Calculated properties

| Crystal | Symmetry | Functional | Energy of formation [eV/atom] |
|---|---|---|---|
| PtNi2Si | I4/mcm, No. 140 | MACE-MPA-0 (machine-learned potential) | -0.48 |
| Mg6S5Se | P-3m1, No. 164 | r²SCAN | -1.65 |
| ZrTi2N3 | P4/mmm, No. 123 | PET-OMat-S (machine-learned potential) | -1.74 |
| WRuCoPt | Pmmm, No. 47 | HSE | -0.15 |